{"compound": "LiEuPS4", "space_group": "I41/acd", "method": "r²SCAN shifted to the HSE06 gap", "refractive index at long wavelengths": 2.08, "electronic permittivity": 4.31, "refractive index at 589 nm": 2.18, "birefringence at long wavelengths": 0.015, "birefringence at 589 nm": 0.029, "onset of direct absorption at 1 per μm [eV]": 2.56}
{"compound": "Sr6Fe(CN2)2N3", "space_group": "#18", "method": "r²SCAN shifted to the HSE06 gap", "refractive index at long wavelengths": 2.30, "electronic permittivity": 5.27, "refractive index at 589 nm": 2.45, "birefringence at long wavelengths": 0.176, "birefringence at 589 nm": 0.392, "onset of direct absorption at 1 per μm [eV]": 1.70}
{"compound": "Rb4Ce3PuSe8", "space_group": "#166", "method": "r²SCAN+rVV10 shifted to the HSE06 gap", "refractive index at long wavelengths": 2.09, "electronic permittivity": 4.37, "refractive index at 589 nm": 2.17, "birefringence at long wavelengths": 0.123, "birefringence at 589 nm": 0.159, "onset of direct absorption at 1 per μm [eV]": 2.48}
{"compound": "CuZnGe2O6", "space_group": "#15", "method": "r²SCAN shifted to the HSE06 gap", "refractive index at long wavelengths": 1.84, "electronic permittivity": 3.37, "refractive index at 589 nm": 1.86, "birefringence at long wavelengths": 0.050, "birefringence at 589 nm": 0.053, "Abbe number": 41}
{"compound": "Sr2BeGe2O7", "space_group": "P-421m", "method": "r²SCAN shifted to the HSE06 gap", "refractive index at long wavelengths": 1.72, "electronic permittivity": 2.96, "refractive index at 589 nm": 1.74, "birefringence at long wavelengths": 0.041, "birefringence at 589 nm": 0.043, "Abbe number": 55}
{"compound": "SrCaZr8(PO4)12", "space_group": "#2", "method": "r²SCAN shifted to the HSE06 gap", "refractive index at long wavelengths": 1.66, "electronic permittivity": 2.74, "refractive index at 589 nm": 1.68, "birefringence at long wavelengths": 0.011, "birefringence at 589 nm": 0.011, "Abbe number": 49}
{"compound": "namansilite (NaMnSi2O6)", "method": "r²SCAN+U shifted to the HSE06 gap", "refractive index at long wavelengths": 1.75, "electronic permittivity": 3.08, "refractive index at 589 nm": 1.79, "birefringence at long wavelengths": 0.136, "birefringence at 589 nm": 0.160, "Abbe number": 25, "experiment": "refractive index = 1.835 (namansilite (pyroxene), at 589 nm, greatest principal value, natural mineral)"}
{"compound": "LaOSe", "space_group": "#139", "method": "r²SCAN shifted to the HSE06 gap", "refractive index at long wavelengths": 2.29, "electronic permittivity": 5.23, "refractive index at 589 nm": 2.42, "birefringence at long wavelengths": 0.224, "birefringence at 589 nm": 0.245, "onset of direct absorption at 1 per μm [eV]": 2.79}
{"compound": "Fr2Hf(BO3)2", "space_group": "#166", "method": "r²SCAN shifted to the HSE06 gap", "refractive index at long wavelengths": 1.72, "electronic permittivity": 2.94, "refractive index at 589 nm": 1.74, "birefringence at long wavelengths": 0.056, "birefringence at 589 nm": 0.060, "Abbe number": 49}
{"compound": "A-type lutetium(III) oxide", "method": "r²SCAN shifted to the HSE06 gap", "refractive index at long wavelengths": 2.02, "electronic permittivity": 4.10, "refractive index at 589 nm": 2.06, "birefringence at long wavelengths": 0.042, "birefringence at 589 nm": 0.042, "Abbe number": 47, "experiment": "Lu2O3 (Ia-3): refractive index = 1.9349 (at 589 nm), electronic permittivity = 4"}
{"compound": "C24H20N2O6", "space_group": "P-1", "method": "r²SCAN+rVV10 shifted to the HSE06 gap", "refractive index at long wavelengths": 1.82, "electronic permittivity": 3.32, "refractive index at 589 nm": 1.88, "birefringence at long wavelengths": 0.521, "birefringence at 589 nm": 0.598, "Abbe number": 17}
{"compound": "Mg3Te4O11", "space_group": "#2", "method": "r²SCAN shifted to the HSE06 gap", "refractive index at long wavelengths": 1.99, "electronic permittivity": 3.97, "refractive index at 589 nm": 2.05, "birefringence at long wavelengths": 0.121, "birefringence at 589 nm": 0.142, "Abbe number": 25}